Compound	Theory	Remark	Thermochemical threshold at 0 K [eV]
the gas-phase dissociative ionization e⁻ + AlBrI → AlBr + I⁺ + 2 e⁻	ωB97M-V//ωB97X-D3(BJ)	not checked against measurements	11.69